Computed values

## nickel cobalt sulfide in #141, neutral S(Ni), 28-atom supercell
DFT (LDA) results
DOS near EF (about ±0.4 eV): 0.546 states/eV per atom

## Si5C in #44, neutral C(Si) (next to 2 C), 30-atom supercell
GFN1-xTB (tight binding) results
DOS near EF (about ±0.4 eV): 0.125 states/eV per atom

## Ti5NbN6 in #164, C(N) (site 2 of 3), with 16.7% carbon
DFT-PBEsol results
DOS near EF (about ±0.4 eV): 0.381 states/eV per atom

## PtNiCu6 in P4/mmm, Ga substituting for Ni, 1 in 4
DFT-PBEsol results
DOS near EF (about ±0.4 eV): 0.393 states/eV per atom

## TiOHCl in #25, S(Cl), with 25% sulfur
DFT-PBEsol results
DOS near EF (about ±0.4 eV): 0.403 states/eV per atom
spin polarization around the Fermi energy: 21.05 %
net spin magnetization integrated over the cell: 4.79 μ_B
largest single-site spin moment (m_max): 0.905 μ_B

## ordered Hf0.25Ti0.75Si2 in #5
DFT-PBEsol results
DOS near EF (about ±0.4 eV): 0.278 states/eV per atom

## BeTa3Ga in #12, Sn(Ga), substituted fraction x = 1/6
DFT-PBEsol results
DOS near EF (about ±0.4 eV): 0.506 states/eV per atom

## C16 Zr2Fe, Al(Fe), substituted fraction x = 1/8
DFT (LDA) results
DOS near EF (about ±0.4 eV): 1.117 states/eV per atom

## AuGa in #62
DFT-PBE results
DOS near EF (about ±0.4 eV): 0.281 states/eV per atom

## A15 niobium-germanium in #223, neutral v(Nb), 32-atom supercell
vdW-DF-cx results
remark: doubtful
DOS near EF (about ±0.4 eV): 0.951 states/eV per atom

## NbWSe2S2 in P3m1, neutral Se vacancy (next to 3 W), 24-atom cell
PBE+D3(BJ) results
DOS near EF (about ±0.4 eV): 0.442 states/eV per atom

## NbWMo in #156
r²SCAN+SOC results
DOS near EF (about ±0.4 eV): 0.483 states/eV per atom